Simulation summary

Compound	Space group	Case	Functional	Remark	Result
Cs2PbSbH(010) surface	P21/m, monoclinic	13.9 Å thick	DFT (r2SCAN)	-	distance between the film's outermost nuclei 12.73 Å; shortest distance between two atoms 1.916 Å
CrRu3	Imm2	(100) surface, 5.3 Å film	DFT (r2SCAN)	doubtful: a missing or small moment may come from starting with too little spin, or none	distance between the film's outermost nuclei 3.831 Å; shortest distance between two atoms 2.297 Å
Cs2NiH4(100) surface	I4/mmm, tetragonal	6.1 Å thick	hybrid DFT (HSE06)	-	distance between the film's outermost nuclei 4.617 Å; shortest distance between two atoms 1.514 Å
K2HOBr(100) surface	P21/m, monoclinic	19.0 Å thick	hybrid DFT (HSE06)	-	distance between the film's outermost nuclei 16.91 Å; shortest distance between two atoms 0.961 Å
AgCu3Al2(11-20) surface	P3m1, trigonal	5.5 Å thick	DFT (r2SCAN)	doubtful: the cells may differ in a second way, such as a distortion that only some of them made, so their differences needn't come from the stated change	distance between the film's outermost nuclei 4.403 Å; shortest distance between two atoms 2.405 Å
Ti6Ta2Mo	P-3	(0001) surface, 11.2 Å film	DFT (PBEsol)	-	distance between the film's outermost nuclei 9.990 Å
HgC4N2H4Br2	C2/m	(100) surface, 6.0 Å film	DFT (r2SCAN)	-	distance between the film's outermost nuclei 4.110 Å; shortest distance between two atoms 1.084 Å
YAgAl(11-20) surface	P-6m2, hexagonal	9.1 Å thick	DFT (r2SCAN)	doubtful: the cells may differ in a second way, such as a distortion that only some of them made, so their differences needn't come from the stated change	distance between the film's outermost nuclei 7.165 Å
YHOSe	P21/m	(010) surface, 13.8 Å film	hybrid DFT (HSE06)	-	distance between the film's outermost nuclei 13.47 Å; shortest distance between two atoms 0.960 Å
NiAg2Al5(11-20) surface	R3m, rhombohedral	5.7 Å thick	DFT (PBEsol)	-	distance between the film's outermost nuclei 4.251 Å; shortest distance between two atoms 2.318 Å
K5H4F(100) surface	Immm, orthorhombic	3.9 Å thick	hybrid DFT (HSE06)	-	distance between the film's outermost nuclei 1.758 Å; shortest distance between two atoms 2.458 Å
beta-potassium borohydride(100) surface	-	11.6 Å thick	hybrid DFT (HSE06)	-	distance between the film's outermost nuclei 11.25 Å; shortest distance between two atoms 1.222 Å